DFT results

GGA-PBEsol run on MgSn2 (R32), substitutional Mn on the Mg site, substituted fraction x = 1/8 finished: lattice constant a = 5.674 Å, lattice constant c = 15.71 Å, mean distance from the doped site to its 12 nearest neighbours = 3.252 Å, change in volume per atom = -1.016 %
r2SCAN meta-GGA run on MgAu2Bi (P4/mmm) finished: lattice constant a = 3.448 Å, lattice constant c = 7.017 Å, density = 12.48 g/cm³, mean distance to the nearest neighbour = 2.920 Å, shortest distance between two atoms = 2.824 Å
r2SCAN meta-GGA run on TiTaZnC (R3m) finished: lattice constant a = 3.079 Å, lattice constant c = 20.47 Å, density = 9.079 g/cm³, mean distance to the nearest neighbour = 2.307 Å, shortest distance between two atoms = 2.111 Å
r2SCAN meta-GGA run on TaMoN (P4/nmm), substitutional As on the N site, 12.5% As substitution finished: lattice constant a = 3.136 Å, lattice constant c = 7.925 Å, mean distance from the doped site to its 6 nearest neighbours = 2.433 Å, change in volume per atom = 5.303 %
r2SCAN meta-GGA run on pyrite-type lead(IV) oxide, substitutional Rh on the Pb site, substituted fraction x = 1/8 finished: lattice constant a = 5.318 Å, mean distance from the doped site to its 6 nearest neighbours = 2.003 Å, change in volume per atom = -2.734 %
r2SCAN meta-GGA run on RuCo5Cu2 (P-6m2), Au substituting for Cu, 12.5% Au finished: lattice constant a = 2.538 Å, lattice constant c = 16.67 Å, mean distance from the doped site to its 12 nearest neighbours = 2.625 Å, change in volume per atom = 1.727 %
GGA-PBEsol run on La4PdSeO2 (P2/m) finished: lattice constant a = 6.982 Å, lattice constant b = 3.831 Å, lattice constant c = 6.744 Å, density = 7.496 g/cm³, mean distance to the nearest neighbour = 2.693 Å, mean distance from O to its 6 nearest neighbours = 2.609 Å
r2SCAN meta-GGA run on Ba2PdAu3Zn4 (P-4m2) finished: lattice constant a = 4.664 Å, lattice constant c = 10.22 Å
r2SCAN meta-GGA run on YFe2BSi (I4mm) finished: lattice constant a = 3.664 Å, lattice constant c = 9.959 Å
r2SCAN meta-GGA run on scheelite-type calcium molybdenum oxide (I4_1/a), substitutional vanadium on the Mo site, substituted fraction x = 1/8 finished: lattice constant a = 5.213 Å, lattice constant c = 11.41 Å, mean distance from the doped site to its 4 nearest neighbours = 1.721 Å, change in volume per atom = -0.288 %
r2SCAN meta-GGA run on CsRb2Ag3Bi2 (R-3m), substitutional Hg on the Ag site, substituted fraction x = 1/12 finished: lattice constant a = 6.522 Å, lattice constant c = 23.69 Å
r2SCAN meta-GGA run on MgTiPd (P4/nmm) finished: lattice constant a = 3.160 Å, lattice constant c = 10.07 Å
r2SCAN meta-GGA run on AgCu5 (P4/mmm) finished: lattice constant a = 2.656 Å, lattice constant c = 10.60 Å
r2SCAN meta-GGA run on Pt3In2Sb (Cmcm) finished: lattice constant a = 12.42 Å, lattice constant b = 7.135 Å, lattice constant c = 5.513 Å, density = 12.74 g/cm³, mean distance to the nearest neighbour = 2.723 Å, shortest distance between two atoms = 2.684 Å
GGA-PBEsol run on TiAu2 (I4/mmm), Rh substituting for Ti, 1 in 9 finished: lattice constant a = 3.405 Å, lattice constant c = 8.481 Å, mean distance from the doped site to its 10 nearest neighbours = 2.826 Å, change in volume per atom = -0.340 %
r2SCAN meta-GGA run on cubic gallium(III) antimonide, substitutional Sn on the Sb site, substituted fraction x = 1/16 finished: lattice constant a = 6.130 Å, mean distance from the doped site to its 4 nearest neighbours = 2.613 Å, change in volume per atom = -0.080 %
GGA-PBEsol run on monoclinic indium orthoniobate, substitutional Er on the Nb site, substituted fraction x = 1/4 finished: lattice constant a = 4.876 Å, lattice constant b = 5.838 Å, lattice constant c = 5.217 Å, mean distance from the doped site to its 6 nearest neighbours = 2.132 Å, change in volume per atom = 2.728 %
r2SCAN meta-GGA run on V3Te (Pm-3n), Cr substituting for V, 1 in 24 finished: lattice constant a = 4.876 Å, mean distance from the doped site to its 14 nearest neighbours = 2.829 Å, change in volume per atom = -0.406 %
r2SCAN meta-GGA run on Ba5Ga2Al3Sn (P-6m2), substitutional Tl on the Ga site, substituted fraction x = 1/6 finished: lattice constant a = 6.020 Å, lattice constant c = 11.21 Å, mean distance from the doped site to its 3 nearest neighbours = 2.874 Å, change in volume per atom = 1.099 %
r2SCAN meta-GGA run on In4Ga4PSb7 (Pm), substitutional Ge on the Ga site (site 1 of 4), substituted fraction x = 1/8 finished: lattice constant a = 6.265 Å, lattice constant b = 4.446 Å, lattice constant c = 17.75 Å, mean distance from the doped site to its 4 nearest neighbours = 2.724 Å, change in volume per atom = 0.958 %
rev-vdW-DF2 run on InSnCrF6 (P3) finished: lattice constant a = 5.771 Å, lattice constant c = 4.983 Å, density = 4.616 g/cm³, mean distance to the nearest neighbour = 2.033 Å, mean spacing of the layers = 4.983 Å
r2SCAN meta-GGA run on BeCdZn2S4 (Cm), Cl substituting for S (site 1 of 8), 1 in 16 finished: lattice constant a = 25.76 Å, lattice constant b = 3.739 Å, lattice constant c = 6.559 Å, mean distance from the doped site to its 4 nearest neighbours = 2.645 Å, change in volume per atom = 0.219 %
r2SCAN meta-GGA run on SrPtGa3 (I4mm), substitutional Ag on the Pt site, substituted fraction x = 1/5 finished: lattice constant a = 4.379 Å, lattice constant c = 10.74 Å, mean distance from the doped site to its 5 nearest neighbours = 2.636 Å, change in volume per atom = 0.849 %
r2SCAN meta-GGA run on Ta3WCo8 (P3m1), substitutional Hf on the Ta site (next to 12 Co, 1 Ta and 3 W), substituted fraction x = 1/9 finished: lattice constant a = 4.699 Å, lattice constant c = 7.684 Å, mean distance from the doped site to its 16 nearest neighbours = 2.806 Å, change in volume per atom = 0.569 %